We ran DFT-HSE06 on Sr$_2$GaNbO$_6$ in Fm-3m, #225 and found that its energy of formation is -2.8 eV per atom.
We ran rVV10 on FeCoPt6 in Fm-3m (1 + 1 superlattice) and found that its energy of formation is -0.1 eV per atom.
When CoPdB$_2$ in Pmc2$_1$, #26 (1/1 superlattice) is calculated with AM05 (remark: doubtful: it includes the strain energy of another functional's geometry), the energy of formation is -0.2 eV per atom.
When ZnSiSb$_2$ in I-42d, #122 is calculated with DFT-HSE06, the energy of formation is 0.0 eV per atom.
We ran RPA@r2SCAN on LaSF in P4/nmm and found that its energy of formation is -3.4 eV per atom.
We ran DFT (LDA) on CsRbKCu3AsP in R3m (1 + 1 superlattice) (remark: doubtful: it includes the strain energy of another functional's geometry) and found that its energy of formation is -0.2 eV per atom.
We ran optB88-vdW on RbInAsH in P63mc (remark: doubtful: it includes the strain energy of another functional's geometry) and found that its energy of formation is -0.4 eV per atom.
When Sr$_4$RhAu in P4/mmm, #123 (1/1 superlattice) is calculated with DFT-PBEsol, the energy of formation is -0.3 eV per atom.
We ran DFT-HSE06 on Sc2RuLi in Fm-3m and found that its energy of formation is -0.4 eV per atom.
We ran r2SCAN+rVV10 on a sheet of GeSb2Se4 and found that its energy of formation is -0.2 eV per atom.
When LiSmTe2 in R-3m is calculated with DFT-PBEsol, the energy of formation is -1.2 eV per atom.
We ran r2SCAN+rVV10 on Zr$_6$SnPb in P-6m2, #187 (1/1 superlattice) (remark: doubtful: it includes the strain energy of another functional's geometry) and found that its energy of formation is -0.3 eV per atom.